{"compound": "triclinic neodymium orthoborate", "method": "HSE06 hybrid DFT", "lattice thermal conductivity in its best direction at 300 K by the Boltzmann equation in HSE06 [W/(m K)]": 4.18}
{"compound": "Ca2ZnTe2S", "space_group": "Cmc21", "system": "temperature: 300", "method": "HSE06 hybrid DFT", "lattice thermal conductivity in its best direction at 300 K by the Boltzmann equation in HSE06 [W/(m K)]": 3.37, "mean lattice thermal conductivity with one isotope of each element at 300 K by the Boltzmann equation in HSE06 [W/(m K)]": 2.64, "share of the heat-carrying phonons' scattering that is by four-phonon collisions at 300 K by the Boltzmann equation in HSE06 [%]": 8.5, "free path beyond which half of the heat is carried at 300 K by the Boltzmann equation in HSE06 [nm]": 33.9, "lattice thermal conductivity along a at 300 K by the Boltzmann equation in HSE06 [W/(m K)]": 2.00, "lattice thermal conductivity along b at 300 K by the Boltzmann equation in HSE06 [W/(m K)]": 2.48}
{"compound": "YScO2(O2)", "space_group": "Cm", "method": "HSE06 hybrid DFT", "lattice thermal conductivity in its best direction at 300 K by the Boltzmann equation in HSE06 [W/(m K)]": 12.78}
{"compound": "sodium orthostannate", "space_group": "P1̄, no. 2", "method": "HSE06 hybrid DFT", "lattice thermal conductivity in its best direction at 300 K by the Boltzmann equation in HSE06 [W/(m K)]": 3.02}
{"compound": "CuHg₂GaS₄", "space_group": "I4̄, no. 82", "method": "HSE06 hybrid DFT", "lattice thermal conductivity in its best direction at 300 K by the Boltzmann equation in HSE06 [W/(m K)]": 1.49}
{"compound": "Lu₂WO₆", "space_group": "P2/c, no. 13", "method": "HSE06 hybrid DFT", "lattice thermal conductivity in its best direction at 300 K by the Boltzmann equation in HSE06 [W/(m K)]": 5.06}
{"compound": "BaSrTa₂O₇", "space_group": "Immm, no. 71", "method": "HSE06 hybrid DFT", "lattice thermal conductivity in its best direction at 300 K by the Boltzmann equation in HSE06 [W/(m K)]": 5.65}
{"compound": "PbAl₂O(BO₃)₂", "space_group": "R32, no. 155", "method": "HSE06 hybrid DFT", "lattice thermal conductivity in its best direction at 300 K by the Boltzmann equation in HSE06 [W/(m K)]": 2.36}